First-principles data

When Se for Si in plane 3 (site 3, with 1 Ge and 3 Si as neighbours) at a contact of amorphous Ti0.50(Si,Ge)0.50 on Si0.5Ge0.5, wide sample 3 is calculated with r2SCAN (VASP, relaxed), the impurity segregation energy from the bulk is -1.24 eV, the electron barrier height shift is -0.264 eV and the dopant-induced volume change ΔV is 5.36 Å^3.
We ran r2SCAN (VASP, relaxed, spin orbit: False) on Si0.5Ge0.5 contacted by amorphous Ti0.50(Si,Ge)0.50 (sample 10) with Sb in place of Ge at site 3 of plane 4 (neighboring atoms: 2 Ge, 2 Si) and found that its impurity segregation energy from the bulk is -0.461 eV, its electron barrier height shift is -0.507 eV and its dopant-induced volume change ΔV is 8.02 Å^3.
We ran HSE06 with spin–orbit coupling on an amorphous Ti0.50(Si,Ge)0.50 contact on Si0.5Ge0.5 (sample 2) with the Ge atom at site 3 of layer 1 (coordinated to 3 Ti, 2 Ge and 1 Si) replaced by S and found that its impurity segregation energy from the bulk is -2.34 eV and its electron barrier height shift is 0.103 eV.
We ran HSE06 (our DFT code, unrelaxed) on C_Ge at the a-Ti0.50(Si,Ge)0.50/Si0.5Ge0.5 contact (plane 2, site 5, 3 Ge + 1 Si neighbours, wide sample 9) and found that its impurity segregation energy from the bulk is 0.29 eV and its electron barrier height shift is 0.0153 eV.
We ran r2SCAN (our DFT code, unrelaxed, k points: 4) on Ga substituting for Ge in the amorphous layer at the Ti0.50(Si,Ge)0.50/Si0.5Ge0.5 interface (site 3, coordinated by 4 Ti, 2 Ge and 1 Si, sample 4) and found that its impurity segregation energy from the bulk is -0.395 eV and its electron barrier height shift is 0.053 eV.
When the aluminum dopant replacing silicon at film site 11, next to 7 Ti and 2 Si atoms, in sample 7 of an amorphous Ti0.50Si0.50 contact to silicon is calculated with PET-MAD (a learned potential, unrelaxed), the impurity segregation energy from the bulk is 0.0456 eV.
When Si0.5Ge0.5 contacted by amorphous Ti0.50(Si,Ge)0.50 (sample 1) with In in place of Ge at site 3 of plane 2 (neighboring atoms: 2 Ge, 2 Si) is calculated with r2SCAN (our DFT code, unrelaxed), the impurity segregation energy from the bulk is -0.849 eV and the electron barrier height shift is 0.421 eV.
We ran PET-MAD (a learned potential, unrelaxed) on the As-on-Si defect in atomic layer 4 (site 1, next to 4 Si atoms) of the Si/amorphous Ti0.50Si0.50 junction, wide sample 7 and found that its impurity segregation energy from the bulk is -0.0946 eV.
When In for Si in plane 5 (site 1, with 4 Si as neighbours) at a contact of amorphous Ti0.50Si0.50 on Si, sample 10 is calculated with r2SCAN (VASP, relaxed, force limit: 0.01, spin orbit: False), the impurity segregation energy from the bulk is -0.299 eV, the electron barrier height shift is 0.926 eV and the dopant-induced volume change ΔV is 5.60 Å^3.
When the tin dopant replacing silicon at film site 1, next to 6 Ti and 2 Si atoms, in sample 11 of an amorphous Ti0.50Si0.50 contact to silicon is calculated with r2SCAN (VASP, relaxed), the impurity segregation energy from the bulk is 0.418 eV, the electron barrier height shift is 0.00221 eV and the dopant-induced volume change ΔV is 4.79 Å^3.
When substitutional B on Si site 10 (5 Ti, 2 Ge and 2 Si neighbors) in the amorphous Ti0.33(Si,Ge)0.67 contact layer on Si0.5Ge0.5 (sample 3) is calculated with PET-MAD (a learned potential, unrelaxed), the impurity segregation energy from the bulk is -0.379 eV.
We ran HSE06 with spin–orbit coupling (our DFT code) on substitutional B on Si site 2 of plane 2, with 4 Si nearest neighbors, in sample 10 of an amorphous Ti0.50Si0.50 contact to Si and found that its impurity segregation energy from the bulk is -0.72 eV and its electron barrier height shift is 0.414 eV.